Formula  Case  Functional  Remark  Reduction in lattice thermal conductivity at 300 K [%]  Thermal resistivity increment ΔW (300 K) [m K/kW]
β-silicon carbide  aluminum interstitial defect, charge +3, no free-carrier scattering, 1e20 defects/cm³  PBEsol (partly with r2SCAN force constants) + T-matrix and Boltzmann transport  the same calculation in r2SCAN missed its lab check on dopants that give free carriers; the defect's scattering is probably a little low; may not be converged in the phonon mesh  45  1.7